| Formula | Symmetry | Case | Functional | Remark | Result |
|---|---|---|---|---|---|
| Zn3N2 | R-3c, #167 | - | DFT-r2SCAN | - | volume per atom 11.3 Å³ per atom |
| Zn6S4SeTe | P3m1, #156 | - | PET-OMat-S (machine-learned potential) | - | formation energy from the elements -0.70 eV/atom |
| BaCa2I6 | P-31m, #162 | under 1 GPa | DFT-HSE06 | - | theoretical E_gap 4.34 eV |
| Rh6CrLa | P4/mmm, #123 | - | DFT-r2SCAN | - | volume per atom 15.3 Å³ per atom |
| PdYSi | P6_3/mmc, #194 | - | DFT-PBEsol | - | average DOS within approximately ±0.2 eV of the Fermi level 0.633 states/eV per atom; G_H 48.35 GPa; polycrystalline Young's modulus (Hill) 126.2 GPa; elastic modulus C11 225.9 GPa; elastic modulus C12 101.6 GPa; elastic modulus C13 88.57 GPa |
| Fe2VCSn | P4/mmm | - | DFT-PBEsol | not the ground state | formation energy from the elements -0.13 eV/atom |
| Pb3Mg2S3Se2 | R-3m, #166 | - | mTASK | - | electron band mass 0.35 m_0 |
| Gd3S2F4 | I4/mmm | - | PBEsol+SOC | - | magnetic moment 2.24 μ_B/atom |
| scheelite ZrGeO4 | - | -0.5% biaxial strain parallel to (001) | DFT-PBEsol | doubtful | harmonic average of the effective mass of holes over crystal directions 1.447 m_0 |
| Cu3V | Pm-3m, #221 | - | PET-OMat-S (machine-learned potential) | - | G_H 17.08 GPa; polycrystalline Young's modulus (Hill) 48.78 GPa; elastic modulus C11 115.5 GPa; elastic modulus C12 111.9 GPa; elastic modulus C44 48.57 GPa; Poisson's ratio (Hill) 0.428 |
| ordered Al0.4Ga0.6As | Imm2, #44 | - | PET-OMat-S+D3(BJ) (machine-learned potential) | - | volume per atom 22.9 Å³ per atom |
| VNbTaO6 | P42nm | spins ferromagnetic | DFT-r2SCAN | doubtful: the gap is so narrow that the bands may be crossed or inverted | theoretical E_gap 0.04 eV |